Calculated properties

elementary step CH2C(CH)CH2* + * → CH2C(C)CH2* + H* on Ru(0001); r²SCAN+rVV10//rev-vdW-DF2 (remark: not checked against measurements); surface reaction energy ΔE, each adsorbate in its own cell: -0.38 eV
bare Mo(110), reaction [O]* + MoCl5 → Cl* + [O]MoCl4* at a full inhibitor layer of pivalic acid (bound by tBuCOOH → C5H9O* + O* + ½ H2; 2.6 per nm²), 1.54 nm² cell; rev-vdW-DF2//r²SCAN+rVV10 (remark: not checked against measurements; other bonds change too); energy of the adsorbed products relative to the separated reactants: -1.23 eV; ΔE, separated reactants → separated products: 0.03 eV